Computed values

formula; system; method; remark; mean QTAIM charge q(C) of 2 atoms 3.2 Å from the centre of the defect [e]; Q_C (Bader, single atom at r = 3.3 Å from the defect centre) [e]; Q_C (Bader, single atom at r = 3.4 Å from the defect centre) [e]; mean QTAIM charge q(Si) of 3 atoms 3.7 Å from the centre of the defect [e]; Q_C (Bader, single atom at r = 4.0 Å from the defect centre) [e]; Q_Si (Bader, single atom at r = 4.0 Å from the defect centre) [e]
4H-SiC; pair made of a boron-for-silicon substitution and a carbon monovacancy (BSi–VC), 4H polytype, -1 charge state, C site with 4 Si neighbors at 1.88–1.90 Å and Si site with 4 C neighbors at 1.88–1.89 Å; r²SCAN; the vacancy's electrons may be shared out unevenly; -2.65; -2.71; -2.77; 2.71; -2.76; 2.72